DFT (r2SCAN) predicts that Hf2CuPd (P21/m, No. 11) (superlattice period 2 + 2) has an E_f of -0.42 eV atom⁻¹.

RPA@r²SCAN gives TiVB2 (C2/m) (2 + 2 superlattice) an E_f of -0.83 eV atom⁻¹.

LAK predicts that CuAsSe (Pnma, No. 62) (remark: doubtful: it includes the strain energy of another functional's geometry) has an E_f of -0.20 eV atom⁻¹.

Experiment gives PbS (Fm-3m) a formation enthalpy of -100 kJ/mol (298 K). hybrid DFT (HSE06) gives galena (PbS) (Fm-3m, No. 225) an E_f of -0.55 eV atom⁻¹.

DFT-PBEsol gives Ti2Fe4AlGa (P4/mmm) (1 + 1 superlattice) an E_f of -0.41 eV atom⁻¹.

hybrid DFT (HSE06) predicts that CuInSeS (Pmm2, No. 25) (superlattice period 1 + 1) has an E_f of -0.61 eV atom⁻¹.

MS0 predicts that ScHBr2 (P63/mmc, No. 194) (remark: doubtful: it includes the strain energy of another functional's geometry) has an E_f of -1.51 eV atom⁻¹.

r²SCAN-L gives antiperovskite Lu3AlC (remark: doubtful: it includes the strain energy of another functional's geometry) an E_f of -0.56 eV atom⁻¹.

PET-OMAD-S (machine-learned potential) predicts that Ti3Te (Cmcm, No. 63) has an E_f of -0.39 eV atom⁻¹.

OFR2 gives TaTiIr2Rh2Zn2 (P-4m2, No. 115) (superlattice period 1 + 1) (remark: doubtful: it includes the strain energy of another functional's geometry) an E_f of -0.67 eV atom⁻¹.

DFT (r2SCAN) predicts that Nb10CuAg (Cmmm) (1 + 1 superlattice) has an E_f of 0.10 eV atom⁻¹.

DFT-PBEsol predicts that MgHf2C (R-3m) has an E_f of -0.53 eV atom⁻¹.